Computed values

| Crystal | Case | Method | Remark | Cluster binding energy per atom vs. separated adatoms on the surface (positive = bound) [eV] | per-atom atomization energy of the supported cluster, to free atoms and the bare surface [eV] | Energy required to break up into separate 2- and 2-atom clusters on the surface [eV] |
|---|---|---|---|---|---|---|
| In_4 cluster on H-terminated 4H-SiC(0001) (one H per top-layer Si atom) | lowest-energy geometry found, no chemical reaction with the support | HSE06+D3(BJ)//r²SCAN+rVV10 | the same calculation in r2SCAN+rVV10 missed its lab check; a larger cell may hold a lower, longer shape | 1.01 | 1.57 | 1.74 |